DFT results

| crystal | space group | system | theory | remark | result | lab value |
|---|---|---|---|---|---|---|
| V6PtAl | Pm-3 | - | v2-sregTM | - | near-Fermi-level density of states (DOS, window half-width ≈ 0.2 eV) 1.271 states/eV per atom | - |
| ordered KTaSe1.5S0.5 | P3m1 | - | PET-OMat-S (machine-learned potential) | without LO-TO splitting | highest phonon wavenumber at q = 0 (without LO–TO splitting) 350 cm⁻¹ | - |
| germanium(IV) selenide | I-42d | (001) in-plane biaxial strain of +0.8% | DD-r²SCANH | - | calculated band gap E_g 2.98 eV | unstrained GeSe2 (amorphous): optical gap 2.2 eV (optical absorption) |
| VIrGe | P-42m | - | PET-OMat-S (machine-learned potential) | - | lowest ω_opt(Γ) (< 0 if imaginary) 95.41 cm⁻¹ | - |
| Rb4AgI5 | Immm | in the Rb4KI5 lattice | DFT (PBEsol) | - | ⟨d_NN⟩ 3.489 Å; ⟨d_NN⟩ (Ag site, 6-fold coordination) 3.349 Å | - |
| Nb3MoRu2 | P4/mmm | +1.5% strain applied along the [001] axis | DFT-LDA | - | atomic volume 15.6 A^3/atom | - |
| Ta3Co7MoAl | P3m1 | - | PET-OMat-S (machine-learned potential) | - | atomic volume 13.0 A^3/atom | - |
| LaCoGe3 | I4mm | - | optB86b-vdW+U+SOC | - | near-Fermi-level density of states (DOS, window half-width ≈ 0.2 eV) 0.371 states/eV per atom | - |